Simulation summary

When gaseous AlH(SMe)⁻ (singlet, anion of: hydrido(methanethiolato)aluminium) is calculated with ωB97X-D3(BJ), the aluminum–hydrogen distance (centre to ligand) is 1.682 Å, the distance between Al and S is 2.291 Å and the bond angle ∠(H–Al–S) is 91 deg.
We ran optB88-vdW//r²SCAN+rVV10 on the reaction [C4H10O3P]* + Mo(cht)(CO)3 → [C4H10O3P]Mo(cht)(CO)2* + CO (Mo(cht)(CO)3 = tricarbonyl(cycloheptatriene)molybdenum) at a full inhibitor layer of butylphosphonic acid (bound by BuPO3H2 + OH* → PC4H10O3* + H2O; 3.4 per nm²) on amorphous SiO2 surface with an OH density of 4.1 nm⁻² (1.45 nm² cell) (remark: not checked against measurements; one patch of a glass that a learned potential made; the separated products may be too high; the slab has a lower form) and found that its overall reaction energy, separated reactants to separated products is 1.05 eV.
When the transformation of surface-bound Mo(NH3)F3 into surface-bound Mo(NH2)(HF)F2 on the Mo/N-terminated (001) facet of β-phase Mo2N is calculated with harmonic transition-state theory on RPBE//rev-vdW-DF2, the log₁₀ of the forward rate constant kf (s⁻¹) at 200 °C is 0.8, the log₁₀ of the forward rate constant kf (s⁻¹) at 300 °C is 2.7, the log₁₀ of the forward rate constant kf (s⁻¹) at 400 °C is 4.0 and the base-10 logarithm of the reverse reaction rate constant in s⁻¹ at 300 °C is 11.2.
When the removal of one surface atom as NO(g) on TiN(100), starting from the clean surface, with 2.8 N per nm² each exchanged for 2 O (0.71 nm² cell) is calculated with r²SCAN+rVV10 (remark: not checked against measurements; a rebuilt layer, which a real surface needn't reach; an upper bound), the E_removal (easiest site found, any ligands from the surface) is 8.22 eV.